DFT results

hexagonal Pa2Re (P6/mmm) by DFT-PBE -> net spin moment 0.0 μB per atom